formula; symmetry; case; method; work function [eV]
Y4RuCu2Zn; R-3m; (11-20)-oriented surface, 7.3 Å slab; HSE06 hybrid DFT; 3.31
CsPtF6; R-3m; (11-20)-oriented surface, 8.0 Å slab; HSEsol+SOC; 8.46
LaHfRh2; P4/mmm; (110)-oriented surface, 4.6 Å slab; GGA-PBEsol; 3.30
Sc4GaAlN2; P-6m2; (11-20) surface, 8.0 Å film; HSE06 hybrid DFT; 2.75